crystal; space group; theory; remark; formation energy from the elements [eV/atom]
Ag2LaSn2; I4/mmm, no. 139; hybrid DFT (HSE06); doubtful: it includes the strain energy of another functional's geometry; -0.51
Cl7KMo2O2; C2/c, no. 15; DFT (PBEsol); -; -1.39
ordered Mg0.5Cd0.5S0.75Te0.25; P3m1, no. 156; DFT (LDA); doubtful: it includes the strain energy of another functional's geometry; -0.95
IrMg2Zn2; C2/c, no. 15; r2SCAN+SOC; doubtful: it includes the strain energy of another functional's geometry; -0.28
Mg6Sc6Ti2Zr; Fmmm, no. 69; DFT (PBEsol); -; -0.02
Cr2Co2NiPt3; Fmmm; PET-OMat-S (machine-learned potential); -; -0.12
HfMoZnZr; P4mm, no. 99; hybrid DFT (HSE06); doubtful: it includes the strain energy of another functional's geometry; -0.16
Ba2CdP2; Ibam, no. 72; hybrid DFT (HSE06); -; -0.95
Ga3GeY5; Cm, no. 8; N12; doubtful: it includes the strain energy of another functional's geometry; -0.70
MgPb4S4Se; Imm2; revTPSS; doubtful: it includes the strain energy of another functional's geometry; -0.71
Ti5WRu6; Immm; DFT (LDA); doubtful: it includes the strain energy of another functional's geometry; -0.59
CoZn4Zr; Pmma, no. 51; hybrid DFT (HSE06); -; -0.10
SeSn2Te5Ti; Cm, no. 8; hybrid DFT (HSE06); doubtful: it includes the strain energy of another functional's geometry; -0.32
AgAl4IrNiPt; Amm2, no. 38; SCAN+rVV10; doubtful: it includes the strain energy of another functional's geometry; -0.78
ordered Mg1.5Zn0.5In; P4/mmm, no. 123; DFT (PBEsol); -; -0.10
Fe2PdPtTe8; C2/m, no. 12; DFT (r2SCAN); doubtful: it includes the strain energy of another functional's geometry; -0.17